Crystal & Space group & Case & Functional & Remark & Result \\
\hline
ordered Sn₀.₀₆₂₅Ge₀.₁₂₅Si₀.₈₁₂₅ & P4̄2m & neutral silicon vacancy (site 2 of 4), 32-atom cell & GGA-PBEsol & - & mean outward shift of the defect site's first shell of neighbours -0.337 Å; largest shift of a host atom 0.502 Å \\
W₃VS₇Se & Pm & - & PBEsol+DMFT & - & largest lasting moment of a d shell in the paramagnet 0.280 μB; largest instantaneous moment of a d shell 1.800 μB \\
Cd2Zn2S3Te & Pm & Al substituting for Zn (next to 3 S and 1 Te), 1 in 8 & r²SCAN & - & substitution energy 0.75 eV \\
hexagonal lithium cadmium borate & - & neutral lithium-on-cadmium antisite, 36-atom cell & PBEsol+D3 & doubtful & net spin moment of the cell 0.345 μB; largest spin moment on one atom 0.076 μB \\
LuAG garnet & - & - & r²SCAN & - & formation energy -3.56 eV/atom \\
BaSrPdAg & C2 & - & vdW-DF & - & volume 32.6 Å³/atom \\
Au₅Cu (101̄0) surface & P6̄2m & 4.2 Å film & HSE & - & work function 5.26 eV \\
Ta₂VMo₃ (110) surface & P4/mmm & 8.9 Å film & HSE & - & calculated band gap 0.00 eV \\
Zr₃Ta₂AlC₂ & P3m1 & - & r²SCAN & - & lattice constant a 3.193 Å; lattice constant c 15.03 Å; density 8.593 g/cm³; mean distance to the nearest neighbour 2.431 Å; shortest distance between two atoms 2.207 Å \\
Y₃IrPdAgIn₃ & P3 & neutral indium vacancy, 27-atom cell & OFR2 & - & density of states within about 0.4 eV of the Fermi level 0.567 states/eV per atom \\
In3P2Sb & Cm & Sn substituting for In (site 1 of 6), 1 in 18 & HSE & - & calculated gap between filled and empty levels 0.000 eV \\
L21 VNi₂Al & - & tin-for-aluminum substitution, 1 in 8 & r²SCAN & - & density of states within about 0.4 eV of the Fermi level 0.899 states/eV per atom \\
ordered InP₀.₆₂₅As₀.₃₇₅ & P3m1 & - & r²SCAN & - & lattice constant a 4.221 Å; lattice constant c 27.75 Å \\
Ti4RuFe3 & P4/mmm & (110) surface, 10.4 Å film & mBEEF & doubtful: it includes the strain energy of another functional's geometry & surface energy 2.81 J/m2 \\
MnCo3Ga2 & Cmmm & - & r²SCAN & - & density of states within about 0.2 eV of the Fermi level 0.589 states/eV per atom; spin polarisation near the Fermi level 4.79 %; largest spin moment on one atom 3.364 μB \\
Sb2SeTe2 & P-1 & sheet, 2 layers & DFT-LDA & - & electron affinity 4.76 eV \\
Ba₂CaBiO₆ (112̄0) surface & R3̄ & 6.1 Å film & HISS & doubtful: it includes the strain energy of another functional's geometry & surface energy 0.80 J/m2 \\
AuZn₂Ga (110) surface & P4/mmm & 4.9 Å film & DFT-LDA & doubtful & work function 4.69 eV \\
HfMoN₂ (100) surface & Pnma & 8.1 Å film & GGA-PBEsol & - & density of states within about 0.2 eV of the Fermi level 0.347 states/eV per atom \\
CdHg₄Se₂Te₃ & I4̄m2 & - & r²SCAN & - & volume 33.0 Å³/atom \\
Rb₂MoO₂S₂ (001) surface & C2/c & 8.4 Å film & HSE & - & surface energy 0.11 J/m2 \\
δ-strontium metasilicate & - & - & PBEsol+SOC & - & calculated widest gap near the Fermi level 4.423 eV; calculated gap between filled and empty levels 4.423 eV \\
Sc₆MnZnN₂ & R32 & - & WC & doubtful: it includes the strain energy of another functional's geometry & formation energy -0.98 eV/atom \\
BaZn₂Sb₂ (100) surface & P4/nmm & 12.6 Å film & HSE & doubtful: it includes the strain energy of another functional's geometry & surface energy 0.37 J/m2 \\